{"compound": "Be1 Mg3 S4", "space_group": "P-43m", "method": "DFT-LDA", "maximum phonon frequency at Γ (simulation cell) [cm^-1]": 490.9, "Poisson's ratio (Voigt–Reuss–Hill average)": 0.338, "longitudinal sound speed in the polycrystalline material [km/s]": 6.822, "v_t (polycrystal) [km/s]": 3.373, "θ_D from elastic constants [K]": 418.0}
{"compound": "Au8 Mn1 Ni1 Sc2", "space_group": "I4/mmm", "method": "r2SCAN+rVV10", "electronic DOS in a window of about ±0.4 eV centered on the Fermi energy [states/eV per atom]": 0.453, "spin polarisation in the vicinity of the Fermi level [%]": -21.44, "max. atomic spin moment m_s [Bohr magnetons]": 4.289}